Crystal & Case & Theory & Remark & Peak cross-section of the O K-edge absorption (1st of 3 peaks) [Mb] & Peak cross-section of the O K-edge absorption (2nd of 3 peaks) [Mb] & Peak cross-section of the O K-edge absorption (3rd of 3 peaks) [Mb] \\
\hline
amorphous In-Ga oxide (In:Ga = 3:1) & O atom (neighbours Ga at 1.83 Å (which has 4 O), In at 2.09 Å (5 O), In at 2.15 Å (5 O); 3.02 Å from the defect) at an O vacancy (charge 0; the missing O was bonded to 3 In and 1 Ga; nearest metals Ga at 1.5 Å, In at 1.8 Å, In at 2.4 Å, In at 3.3 Å and Ga at 3.3 Å), 1 eV broadening, energy scale calibrated to ZnO's measured peak & r²SCAN with half a core hole & not checked against measurements; a learned potential made the glass & 0.84 & 1.01 & 0.41 \\
low-density amorphous InGaZnO4 (5.24 g/cm³) & O atom (neighbours Zn at 1.90 Å (which has 4 O), In at 2.08 Å (4 O), Zn at 2.16 Å (4 O), In at 2.23 Å (5 O); 3.98 Å from the defect) at an O vacancy (charge +2; the missing O was bonded to 3 In and 1 Zn; nearest metals In at 2.4 Å, In at 2.6 Å, Zn at 2.8 Å, In at 3.2 Å and Zn at 3.3 Å), broadening width 1 eV, energies corrected to reproduce the experimental peak in ZnO & LAK with a full core hole on r²SCAN geometries & not checked against measurements; a learned potential made the glass; includes a lasting rearrangement of the glass & 0.97 & 0.78 & 0.34 \\